Simulation summary

| crystal | symmetry | system | experiment | method | remark | result |
|---|---|---|---|---|---|---|
| Ce2FeRuSi2 | No. 115 | - | - | PBEsol | - | crystal density 7.410 g/cc; ⟨d_NN⟩ 2.570 Å; unit cell dimension a 4.085 Å; c-axis length 6.625 Å; Fe-site bond length averaged over the 4 nearest neighbours 2.388 Å |
| AsLa2N | No. 74 | - | - | r2SCAN | - | crystal density 6.306 g/cc; ⟨d_NN⟩ 2.819 Å; unit cell dimension a 8.148 Å; cell length b 11.55 Å; c-axis length 8.212 Å |
| Se8Zr5 | No. 166 | - | - | r2SCAN | - | crystal density 5.798 g/cc; ⟨d_NN⟩ 2.687 Å; unit cell dimension a 7.558 Å; c-axis length 18.90 Å; mean first-shell distance at the Se site 2.711 Å |
| Ni2PtSi | No. 51 | - | - | r2SCAN | doubtful: the cell's symmetry or starting geometry may have kept it from a lower structure | crystal density 11.85 g/cc; ⟨d_NN⟩ 2.431 Å; unit cell dimension a 3.757 Å; cell length b 3.529 Å; c-axis length 7.199 Å; Pt-site bond length averaged over the 6 nearest neighbours 2.521 Å |
| ordered WAl0.5In0.5Se4 | No. 8 | - | - | r2SCAN | - | crystal density 6.889 g/cc; ⟨d_NN⟩ 2.485 Å; unit cell dimension a 11.64 Å; cell length b 7.225 Å; c-axis length 6.608 Å; interaxial angle β in the conventional cell 98.11 deg |
| AuSc2Si3 | No. 187 | - | - | PBEsol | - | crystal density 6.166 g/cc; ⟨d_NN⟩ 2.571 Å; unit cell dimension a 4.177 Å; c-axis length 6.614 Å; mean first-shell distance at the Si site 2.777 Å |
| Co5Ga6Os | No. 71 | - | - | r2SCAN | - | crystal density 10.44 g/cc; ⟨d_NN⟩ 2.452 Å; unit cell dimension a 4.073 Å; cell length b 5.777 Å; c-axis length 12.21 Å; Os-site bond length averaged over the 8 nearest neighbours 2.537 Å |
| Ba2PbTeO6 | C2/m | - | - | HSE06 | - | crystal density 7.250 g/cc; unit cell dimension a 10.51 Å; cell length b 6.064 Å; c-axis length 6.182 Å; interaxial angle β in the conventional cell 124.9 deg |
| Ge3Se12Sn2Zr | No. 1 | - | - | r2SCAN | - | crystal density 4.602 g/cc; ⟨d_NN⟩ 2.413 Å; unit cell dimension a 6.416 Å; cell length b 9.612 Å; c-axis length 9.670 Å; Zr-site bond length averaged over the 4 nearest neighbours 2.587 Å |
| HfP2Pt2 | No. 164 | - | - | r2SCAN | - | crystal density 12.46 g/cc; ⟨d_NN⟩ 2.441 Å; unit cell dimension a 4.044 Å; c-axis length 5.937 Å; Pt-site bond length averaged over the 4 nearest neighbours 2.392 Å |
| Mg4P2PbSb2 | No. 123 | - | - | r2SCAN | - | crystal density 4.194 g/cc; ⟨d_NN⟩ 2.680 Å; unit cell dimension a 4.543 Å; c-axis length 11.70 Å; mean first-shell distance at the Sb site 3.027 Å |
| ordered Sr0.5Ca0.5O | No. 164 | ordered P-3m1 structure with 12% unlike-atom pairs | - | HSE06 | - | crystal density 4.335 g/cc; ⟨d_NN⟩ 2.481 Å; unit cell dimension a 3.427 Å; c-axis length 24.05 Å |
| HfCo2Al | P4/mmm | - | - | r2SCAN | - | crystal density 9.898 g/cc; ⟨d_NN⟩ 2.579 Å; unit cell dimension a 6.033 Å; c-axis length 5.962 Å; Hf-site bond length averaged over the 8 nearest neighbours 2.615 Å |
| CaFeOS | Cmc21 | - | - | r2SCAN | - | crystal density 3.500 g/cc; ⟨d_NN⟩ 2.083 Å; unit cell dimension a 3.756 Å; cell length b 6.516 Å; c-axis length 11.16 Å; mean first-shell distance at the Fe site 1.862 Å |
| HfMoO9Ti | No. 99 | - | - | r2SCAN | - | crystal density 4.284 g/cc; ⟨d_NN⟩ 1.905 Å; unit cell dimension a 3.911 Å; c-axis length 11.82 Å; Hf-site bond length averaged over the 6 nearest neighbours 2.052 Å |
| NaSbSe2 | No. 15 | - | NaSbSe2 (β, NaCl type, high-temperature modification, Fm-3m): density = 4.68 g/cm³ (directly measured, not X-ray density) | PBEsol | - | crystal density 4.905 g/cc; ⟨d_NN⟩ 2.717 Å; unit cell dimension a 8.213 Å; cell length b 8.354 Å; c-axis length 7.132 Å; interaxial angle β in the conventional cell 123.1 deg |
| SSe3Te2Ti3 | No. 156 | - | - | r²SCAN+D3(BJ) | - | crystal density 5.329 g/cc; ⟨d_NN⟩ 2.564 Å; unit cell dimension a 3.580 Å; c-axis length 18.75 Å; Ti-site bond length averaged over the 6 nearest neighbours 2.600 Å |
| AgScSe2 | No. 19 | - | density = 5.33 g/cm³ (orthorhombic, AgErSe2 type, X-ray density) | HSE06 | - | crystal density 5.751 g/cc; ⟨d_NN⟩ 2.701 Å; unit cell dimension a 3.999 Å; cell length b 6.803 Å; c-axis length 13.19 Å; minimum nearest-neighbour distance for Ag 2.705 Å |
| IrTe3Y4 | No. 65 | Imma-ordered | - | r2SCAN | - | crystal density 6.729 g/cc; ⟨d_NN⟩ 2.930 Å; unit cell dimension a 8.843 Å; cell length b 12.31 Å; c-axis length 4.219 Å |
| GeSn2Se2Te | Fmm2 | - | - | PBEsol | - | crystal density 6.287 g/cc; ⟨d_NN⟩ 2.848 Å; unit cell dimension a 5.930 Å; cell length b 17.85 Å; c-axis length 5.945 Å; Ge-site bond length averaged over the 6 nearest neighbours 2.919 Å |
| Si2V | No. 139 | - | Si2V (C40, P6222): density = 4.63 g/cm³ | r2SCAN | - | crystal density 4.717 g/cc; ⟨d_NN⟩ 2.548 Å; unit cell dimension a 3.120 Å; c-axis length 7.745 Å; minimum nearest-neighbour distance for V 2.548 Å |
| Na4ZnBi2 | R-3m | - | - | HSE06 | - | crystal density 3.962 g/cc; ⟨d_NN⟩ 2.966 Å; unit cell dimension a 5.503 Å; c-axis length 27.58 Å; mean first-shell distance at the Bi site 2.570 Å |
| Cs2CuF6Tl | No. 225 | - | - | r2SCAN | - | crystal density 5.816 g/cc; ⟨d_NN⟩ 2.249 Å; unit cell dimension a 9.044 Å; Cs-site bond length averaged over the 12 nearest neighbours 3.215 Å |
| Nb5As | Cmmm | - | - | r2SCAN | - | crystal density 8.581 g/cc; ⟨d_NN⟩ 2.803 Å; unit cell dimension a 4.459 Å; cell length b 13.58 Å; c-axis length 3.448 Å; As-site bond length averaged over the 14 nearest neighbours 3.001 Å |